Simulation summary

With rev-vdW-DF2//r2SCAN+rVV10, we obtain for the reaction O-H* + Ge(OMe)4 → O-Ge(OMe)3* + MeOH (first ligand exchange) on hydroxylated α-Al2O3(0001), with 15.3 bridging OH per nm² (1.37 nm² cell) (remark: r2SCAN+rVV10 missed its lab check on barriers; a higher saddle may lie on the way; no saddle was found) an overall barrier (largest rise from any state to a later one, desorption included) of 0.70 eV. With ωB97M-V//r2SCAN+rVV10, we obtain for the ligand transfer F* + B(CH3)3 → CH3* + BF(CH3)2, which hands CH3 to a top Al atom (originally bonded to 5 F) on α-AlF₃ (112̄0) (periodic surface cell, 1.39 nm² in area) (remark: r2SCAN+rVV10 missed its lab check on barriers; a more strongly bound state lies off this path) an overall barrier (largest rise from any state to a later one, desorption included) of 0.86 eV. With r2SCAN+rVV10, we obtain for the ligand transfer F* + TiBr4 → Br* + TiFBr3, which hands Br to a top Zr atom (originally bonded to 6 F) on β-ZrF4(100) (1.54 nm² cell) (remark: this method missed its lab check on barriers; a higher saddle may lie on the way; a more strongly bound state lies off this path; the saddle may be that of another motion) an overall barrier (largest rise from any state to a later one, desorption included) of 0.97 eV. With r2SCAN+rVV10 on rescaled rev-vdW-DF2 geometries, we obtain for inward diffusion of Cl at the Al-terminated gamma-TiAl(110) surface (indices of the four-atom cell, 1.5 Cl atoms/nm², from its most stable site up to 2.15 Å deep to that 2.15 to 5 Å deep) (remark: not checked against measurements; the slab may have a lower magnetic state; metastable, as a structure with a displaced host atom lies lower; a lower minimum on the outer side makes the barrier from there higher; the saddle leads to a state with a displaced host atom) an overall barrier (without zero-point energy) of 2.00 eV. With HSE06-D3(BJ)//r2SCAN+rVV10, we obtain for the ligand transfer F* + TiCl4 → Cl* + TiFCl3, which hands Cl to a top Hf atom (originally bonded to 6 F; already with 1 Cl in place of as many F) on (100) HfF₄ surface (periodic surface cell, 1.52 nm² in area) (remark: r2SCAN+rVV10 missed its lab check on barriers; a lower path may exist; a more strongly bound state lies off this path; the barrier may be largely the molecule's release from another site) an overall barrier (largest rise from any state to a later one, desorption included) of 1.08 eV. With rev-vdW-DF2//r2SCAN+rVV10, we obtain for the reaction O-InMe2* + O → O-InOMe* + Me (ligand's substitution by a radical; following O-H* + InMe3 → O-InMe2* + CH4; the grafted In is bonded to one O and one OH of the surface) on hydroxylated bixbyite In2O3(111), with 3.4 bridging OH per nm² (1.78 nm² cell) (remark: not checked against measurements; no saddle was found) an overall barrier (largest rise from any state to a later one, desorption included) of 0.34 eV. Calculations on outdiffusion of atomic nitrogen at the aluminum/iridium-terminated IrAl(110) surface (N coverage 5.9 nm⁻² (3 per cell), least strongly bound atom, lowest-energy site at depth 2.15–4.3 Å → lowest-energy subsurface site at depth ≤ 2.15 Å, others stay on the surface) with r2SCAN+rVV10 on rescaled rev-vdW-DF2 geometries (remark: not checked against measurements; the layer reconstructs the surface, and other reconstructions may be lower; a whole plane shifted sideways, so it may depend on the slab's size) yield an overall barrier (without zero-point energy) of 1.06 eV. Calculations on the ligand transfer F* + HCl → Cl* + HF, which hands Cl to a top In atom (originally bonded to 6 F) on (011̄2) InF₃ surface (periodic surface cell, 1.17 nm² in area) with r2SCAN+rVV10 (remark: this method missed its lab check on barriers; a more strongly bound state lies off this path) yield an overall barrier (largest rise from any state to a later one, desorption included) of 0.74 eV. Calculations on nitrogen diffusion from below toward the W(100) surface (1.2 at./nm² of N, subsurface-to-surface migration between the most stable sites, starting depth up to 2.15 Å) with r2SCAN+rVV10 on rescaled rev-vdW-DF2 geometries (remark: the same calculation in rev-vdW-DF2 missed its lab check) yield an overall barrier (without zero-point energy) of 2.22 eV. With r2SCAN+rVV10 on rescaled rev-vdW-DF2 geometries, we obtain for inward fluorine diffusion at Al₃Ti(110) (Al-terminated) (1.4 F atoms/nm², from the lowest-energy site within 2.15 Å below the surface to the lowest-energy site at a depth of 2.15–5 Å) (remark: not checked against measurements) an overall barrier (without zero-point energy) of 0.35 eV. Calculations on nitrogen diffusion from below toward the Ru(101̄0) surface (3 N* per cell, areal density 4.3 nm⁻², weakest-binding N emerging from its minimum-energy site ≤ 2.15 Å deep to its minimum-energy surface site, other N* staying adsorbed) with r2SCAN+rVV10 on rescaled rev-vdW-DF2 geometries (remark: not checked against measurements) yield an overall barrier (without zero-point energy) of 0.05 eV. Calculations on the ligand transfer F* + HI → I* + HF, which hands I to a top Li atom (originally bonded to 5 F) on (100) LiF surface (periodic surface cell, 1.18 nm² in area) with ωB97M-V//r2SCAN+rVV10 (remark: r2SCAN+rVV10 missed its lab check on barriers; a higher saddle may lie on the way; no saddle was found; the ligand ends on another atom) yield an overall barrier (largest rise from any state to a later one, desorption included) of 0.59 eV. Calculations on the ligand transfer F* + BBr3 → Br* + BFBr2, which hands Br to a top Zn atom (originally bonded to 5 F) on (110) ZnF₂ surface (periodic surface cell, 1.65 nm² in area) with r2SCAN+rVV10 (remark: this method missed its lab check on barriers; a higher saddle may lie on the way; a lower path may exist; a more strongly bound state lies off this path; the product has a lower form) yield an overall barrier (largest rise from any state to a later one, desorption included) of 0.96 eV. Calculations on the ligand transfer F* + Ga(CH3)3 → CH3* + GaF(CH3)2, which hands CH3 to a top Hf atom (originally bonded to 5 F and 1 O) on a-HfO₂ with an areal fluorine density of 6.7×10¹⁴ cm⁻² (periodic surface cell, 1.19 nm² in area) with RPBE//r2SCAN+rVV10 (remark: r2SCAN+rVV10 missed its lab check on barriers; a higher saddle may lie on the way; a lower path may exist; a more strongly bound state lies off this path; one patch of a glass that a learned potential made; the barrier may be largely the molecule's release from another site; the saddle may be that of another motion; the surface is metastable, as it has a lower form) yield an overall barrier (largest rise from any state to a later one, desorption included) of 1.23 eV. Calculations on outward diffusion of H at the Cu(100) surface (the most weakly bound atom of an adsorbed layer of 10.2 H atoms/nm² (6 per cell), with the others left on the surface, from its most stable site up to 2.15 Å deep to that on the surface) with rev-vdW-DF2 (remark: not checked against measurements; a host atom moved far off its site; metastable, as a structure with another adatom moved lies lower; the saddle leads to a state with another adatom moved) yield an overall barrier (without zero-point energy) of 0.00 eV. Calculations on the ligand transfer F* + TiCl4 → Cl* + TiFCl3, which hands Cl to a top Ga atom (originally bonded to 6 F) on GaF₃(011̄2) surface at a six-coordinate site (periodic surface cell, 2.01 nm² in area) with HSE06-D3(BJ)//r2SCAN+rVV10 (remark: r2SCAN+rVV10 missed its lab check on barriers; a higher saddle may lie on the way; a more strongly bound state lies off this path; the saddle covers only part of the step; the saddle may be that of another motion) yield an overall barrier (largest rise from any state to a later one, desorption included) of 1.20 eV. With BEEF-vdW on rescaled rev-vdW-DF2 geometries, we obtain for N diffusion toward the bulk at the Pt(111) surface (weakest-bound atom of a 10.6 atoms/nm² N adlayer (5 per supercell), from its preferred adsorption site to its preferred subsurface site in the top 2.15 Å, others still adsorbed) (remark: not checked against measurements; metastable, as a structure with two adatoms bonded lies lower) an overall barrier (without zero-point energy) of 1.45 eV. With r2SCAN+rVV10, we obtain for the ligand transfer F* + AlCl2(CH3) → Cl* + AlFCl(CH3), which hands Cl to a top Zr atom (originally bonded to 5 F and 3 O) on fluorinated monoclinic ZrO₂(1̄11) surface at a F coverage of 18.0 nm⁻² (periodic surface cell, 1.33 nm² in area) (remark: this method missed its lab check on barriers; a higher saddle may lie on the way; a more strongly bound state lies off this path; the barrier may be largely the molecule's release from another site; the starting site has a lower form; the surface is metastable, as it has a lower form) an overall barrier (largest rise from any state to a later one, desorption included) of 1.63 eV. Calculations on the reaction O-H* + SiMe2(NMe2)2 → O-SiMe2(NMe2)* + HNMe2 (first ligand exchange) on amorphous SiO2 with 4.1 OH per nm² (1.45 nm² cell) with r2SCAN+rVV10 (remark: this method missed its lab check on barriers; a higher saddle may lie on the way; one patch of a glass that a learned potential made; other bonds change too; the path ends above the lowest product, and the step's own rise may be far lower; the saddle covers only a later part of the step) yield an overall barrier (largest rise from any state to a later one, desorption included) of 0.87 eV. With r2SCAN+rVV10 on rescaled rev-vdW-DF2 geometries, we obtain for outward H diffusion at the (100) surface of ferromagnetic Ni (1.8 H atoms/nm², from the lowest-energy site at a depth of 2.15–4.3 Å to the lowest-energy site within 2.15 Å below the surface) (remark: the same calculation in rev-vdW-DF2 missed its lab check) an overall barrier (without zero-point energy) of 0.48 eV. Calculations on outward diffusion of H at the Si/Ti-terminated TiSi(210) surface (axes b < c < a, 1.0 H atoms/nm², from its most stable site 2.15 to 4.3 Å deep to that up to 2.15 Å deep) with RPBE on rescaled rev-vdW-DF2 geometries (remark: not checked against measurements) yield an overall barrier (without zero-point energy) of 0.62 eV. With ωB97M-V//r2SCAN+rVV10, we obtain for the ligand transfer F* + Si(CH3)3(NMe2) → NMe2* + SiF(CH3)3, which hands NMe2 to a top Sc atom (originally bonded to 5 F) on ScF3(100) at its fivefold site (1.62 nm² cell) (remark: r2SCAN+rVV10 missed its lab check on barriers; the product has a lower form) an overall barrier (largest rise from any state to a later one, desorption included) of 2.67 eV. With r2SCAN+rVV10, we obtain for the reaction O-Hf(C5H5)(NMe2)2* + H2O → O-Hf(C5H5)(NMe2)(OH)* + HNMe2 (co-reactant's ligand exchange; following O-H* + HfCp(NMe2)3 → O-Hf(C5H5)(NMe2)2* + HNMe2; the grafted Hf is bonded to one O of the surface) on OH-covered a-Ta₂O₅ with 4.7 OH nm⁻² (slab model with a 1.27 nm² lateral cell) (remark: this method missed its lab check on barriers; a higher saddle may lie on the way; a lower path may exist; one patch of a glass that a learned potential made; other bonds change too; the barrier may be largely the molecule's release from another site; the path ends above the lowest product, and the step's own rise may be far lower; the starting surface has a lower form) an overall barrier (largest rise from any state to a later one, desorption included) of 1.34 eV. Calculations on the etch step *OH + *OH → *O + H2O(g) (H2O forming from OH and a neighbouring OH; once the site has reacted with 2 HF) on clean (110) surface of RuO₂ (periodic surface cell, 1.18 nm² in area) with rev-vdW-DF2//r2SCAN+rVV10 (remark: not checked against measurements; a better way to the gas may need less; its electronic state is in doubt; other bonds change too; r2SCAN+rVV10's magnetism here may be an artefact; the initial surface may have a lower form) yield an overall barrier (largest rise from any state to a later one, desorption included) of 2.80 eV.